## V impurity at the bcc-Mo Σ19(116)[1-10] STGB, one impurity atom per 0.61 nm²
RPBE results
remark: the same calculation in r2SCAN missed its lab check
min E_seg vs. substitutional solute in bulk Mo (E_seg < 0: segregation favored): -0.24 eV

## Zn at the coincidence interface of Mo(110) with two sheets of graphene, one solute atom per 1.12 nm², matched at 16:22 surface cells, rotated by 6.2°, graphene strained by -0.1% and -2.6%
r2SCAN+rVV10 results
remark: not checked against measurements; an idealized interface, with no sites tried inside the graphene
min E_seg vs. substitutional solute in bulk Mo (E_seg < 0: segregation favored): -1.02 eV

## Ar at the coincidence interface of Mo(001) with TiN(001), substituting for Mo 1.0 Å from the interface plane, one solute atom per 0.79 nm², matched at 8:9 surface cells, rotated by 45°, TiN strained by -0.7% and -0.7%
r²SCAN results
remark: not checked against measurements; an idealized interface, with no sites tried inside the TiN
ΔE_seg (bulk Mo substitutional reference, negative = exothermic segregation): -4.03 eV

## In at the Mo/β-Si3N4 coincidence phase boundary, (110) plane of Mo against (0001) plane of β-Si3N4, solute at an Mo site, 1.2 Å from the interface plane, 1.05 nm² of interface per solute atom, matching 15:2 surface unit cells, rotated 19.5°, Si3N4 at 3.6% and 1.5% strain
r²SCAN results
remark: not checked against measurements; an idealized interface, with no sites tried inside the Si3N4
ΔE_seg (bulk Mo substitutional reference, negative = exothermic segregation): -0.42 eV